Relaxed structures from a DFT study of the recoil ejection of F from the surface of Mo(110), with half a layer of O in threefold hollows (2×1), then modified (added F: 3.6 per nm²)

They can include metastable forms, forms that only their symmetry keeps from distorting, and reference structures, such as a clean host or a free molecule. Many lattices were held, and may come from another functional. Learned potentials proposed many of the starting structures, and made any amorphous part.

A slab (4 F, 64 Mo and 8 O atoms), relaxed in r2SCAN with the first 32 atoms held:
76
Lattice="10.8912 0 0 -3.6304 10.2683 0 0 0 22.1" pbc="T T F"
Mo 0.908 1.284 2
Mo 3.63 1.284 2
Mo 6.353 1.284 2
Mo 9.076 1.284 2
Mo 0 3.851 2
Mo 2.723 3.851 2
Mo 5.446 3.851 2
Mo 8.168 3.851 2
Mo -0.908 6.418 2
Mo 1.815 6.418 2
Mo 4.538 6.418 2
Mo 7.261 6.418 2
Mo -1.815 8.985 2
Mo 0.908 8.985 2
Mo 3.63 8.985 2
Mo 6.353 8.985 2
Mo 0 0 4.223
Mo 2.723 0 4.223
Mo 5.446 0 4.223
Mo 8.168 0 4.223
Mo -0.908 2.567 4.223
Mo 1.815 2.567 4.223
Mo 4.538 2.567 4.223
Mo 7.261 2.567 4.223
Mo -1.815 5.134 4.223
Mo 0.908 5.134 4.223
Mo 3.63 5.134 4.223
Mo 6.353 5.134 4.223
Mo -2.723 7.701 4.223
Mo 0 7.701 4.223
Mo 2.723 7.701 4.223
Mo 5.446 7.701 4.223
Mo 3.628 1.312 6.45
Mo 9.055 1.304 6.414
Mo 2.702 3.87 6.414
Mo 1.813 6.446 6.45
Mo 7.24 6.438 6.414
Mo 0.887 9.005 6.414
Mo 0.892 1.305 6.479
Mo 6.335 1.295 6.495
Mo -0.018 3.863 6.495
Mo 5.429 3.872 6.479
Mo 8.167 3.877 6.45
Mo -0.923 6.439 6.479
Mo 4.52 6.429 6.495
Mo -1.833 8.997 6.495
Mo 3.614 9.007 6.479
Mo 6.352 9.011 6.45
Mo 5.357 0.002 8.664
Mo 8.142 0.006 8.653
Mo 10.721 0.191 8.675
Mo 7.241 2.542 8.669
Mo 1.79 2.575 8.652
Mo 9.897 2.568 8.663
Mo 4.368 2.757 8.674
Mo 0.887 5.11 8.669
Mo 3.542 5.136 8.664
Mo 6.327 5.14 8.652
Mo 8.906 5.325 8.675
Mo -0.025 7.709 8.652
Mo 5.426 7.676 8.669
Mo 8.081 7.702 8.663
Mo 2.553 7.891 8.674
Mo -0.928 10.245 8.669
O 6.773 0.917 9.829
O 1.346 0.962 9.825
O 0.421 3.485 9.828
O 5.884 3.527 9.826
O -0.469 6.096 9.825
O 4.958 6.051 9.829
O -1.395 8.619 9.828
O 4.069 8.661 9.826
F 4.174 0.977 10.124
F 8.712 3.545 10.123
F 2.359 6.112 10.124
F 6.897 8.679 10.124
